triclinic C₃₄H₄₄ (P1̄) by HSE06+D3 (remark: doubtful) -> electron effective mass m* 4.40 m_e
trigonal K₂BaMnV₂O₈ (P3̄m1), ε_biax = -1% in the (112̄0) plane by EV93 -> electron effective mass m* 1.86 m_e